DFT results

When a nearest-neighbor Zr(Hf)–Sc(Hf) pair in monoclinic HfO2 (+1 charge state, S = 1, near-C1 symmetry) is calculated with DD-PBE0 on HSE06 geometries, the total net spin on hafnium atoms is -0.05 electrons, the total net spin on oxygen atoms is 2.07 electrons, the total net spin on scandium atoms is -0.01 electrons and the total net spin on zirconium atoms is 0.00 electrons.